At the HSE06 level, the Te-F pair (Te_{Si}–F_{i}) in diamond cubic Si (#227) (lowest-energy configuration for each charge state) shows a change in formation energy at a hydrostatic volume change of -1.5% (charge +1, Fermi level at the valence band top) of 200 meV, a change in formation energy at a hydrostatic volume change of +1.5% (charge +1, Fermi level at the valence band top) of -195 meV, a change in formation energy at -2% biaxial strain in the (001) plane in the most favourable orientation (charge +1, Fermi level at the valence band top) of 430 meV, a change in formation energy at +2% biaxial strain in the (001) plane in the most favourable orientation (charge +1, Fermi level at the valence band top) of -161 meV, a change in formation energy at -1% strain under uniaxial stress along [110] in the most favourable orientation (charge +1, Fermi level at the valence band top) of 147 meV and a change in formation energy at +1% strain under uniaxial stress along [110] in the most favourable orientation (charge +1, Fermi level at the valence band top) of -43 meV.
At the HSE06 level, an oxygen divacancy (V_{O}–V_{O}) in monoclinic HfO2 (lowest-energy configuration for each charge state) (remark: the supercell may bias an open shell's anisotropy; not checked against measurements) shows a change in formation energy at a hydrostatic volume change of -1.5% (charge +1, Fermi level at the valence band top) of -64 meV, a change in formation energy at a hydrostatic volume change of +1.5% (charge +1, Fermi level at the valence band top) of 38 meV, a change in formation energy at -2% biaxial strain in the (001) plane (charge +1, Fermi level at the valence band top) of -174 meV, a change in formation energy at +2% biaxial strain in the (001) plane (charge +1, Fermi level at the valence band top) of 8 meV, a change in formation energy at -1% strain under uniaxial stress along [100] (charge +1, Fermi level at the valence band top) of -35 meV and a change in formation energy at +1% strain under uniaxial stress along [100] (charge +1, Fermi level at the valence band top) of 25 meV.
At the HSE06 level, an O substitutional on C (O_{C}) in 3C-SiC (lowest-energy configuration for each charge state) (remark: a charge isn't stable at this strain; not checked against measurements) shows a change in formation energy at a hydrostatic volume change of -1.5% (charge 0) of 8 meV, a change in formation energy at a hydrostatic volume change of +1.5% (charge 0) of -12 meV, a change in formation energy at -2% biaxial strain in the (001) plane in the most favourable orientation (charge 0) of -46 meV, a change in formation energy at +2% biaxial strain in the (001) plane in the most favourable orientation (charge 0) of -77 meV, a change in formation energy at -1% strain under uniaxial stress along [110] in the most favourable orientation (charge 0) of -39 meV and a change in formation energy at +1% strain under uniaxial stress along [110] in the most favourable orientation (charge 0) of -54 meV.